PET-OMAD-S (machine-learned potential) predicts that InB2P3 (space group I-4m2, #119) has a lowest zone-centre optic mode frequency (negative when imaginary) of 97.74 cm⁻¹.
r²SCAN+D3(BJ) predicts that Ta2PtAl5 (space group P4/mmm, #123) has a density of states N(E) averaged over approximately E_F ± 0.2 eV of 0.746 states/eV per atom.
EAM (force field) predicts that L12 Pd3Pt (space group Pm-3m) has a mixing energy relative to Pd and Pt in the Fm-3m structure of 21.33 meV atom⁻¹.
mBJ predicts that ordered Sn0.5Si0.5O2 (space group I-4, #82) (lattice parameters set to GeSiO4 values) has a calculated minimum direct band gap of 5.876 eV.
r²SCAN+SOC predicts that TaMoN2 (space group Pmm2) has a density of states N(E) averaged over approximately E_F ± 0.2 eV of 0.373 states/eV per atom and an average Fermi velocity of 4.470 10⁵ m/s.
revPBE predicts that gamma′-TaCo3 (+2% uniaxial deformation along [001], cell otherwise fixed) has a density of states N(E) averaged over approximately E_F ± 0.2 eV of 0.953 states/eV per atom and an average Fermi velocity of 2.537 10⁵ m/s.
PBE gives rocksalt yttrium arsenide (space group Fm-3m, #225) a Poisson's ratio (Voigt–Reuss–Hill average) of 0.227, a longitudinal wave velocity of the polycrystalline aggregate of 5.139 km s⁻¹, a transverse sound velocity v_t of the polycrystalline aggregate of 3.054 km s⁻¹ and a θ_D from elastic constants of 345.6 K.
GW (G0W0 from PBE) gives zinc oxide (ZnO) (under an applied pressure of 5 GPa) a calculated energy band gap of 1.88 eV. As measured, ZnO (wurtzite, P63mc) at ambient pressure has a band gap of 3.2 eV.
PBE gives c-boron arsenide (under an applied pressure of 2.5 GPa) a hole effective mass m_h* harmonically averaged over directions of 0.232 mₑ.
PET-OMAD-S (machine-learned potential) gives Ruddlesden-Popper Ba2SnO4 (space group I4/mmm) (remark: without LO-TO splitting) an ω_max(Γ) of 592 cm⁻¹.
PBEsol predicts that ordered Ga0.25Al0.75N (space group P-4m2, #115) has a θ_D from elastic constants of 805.8 K.
PBEsol predicts that AlB2-type NbB2 (space group P6/mmm) (at 8 GPa) has an average volume per atom of 8.9 A^3/atom.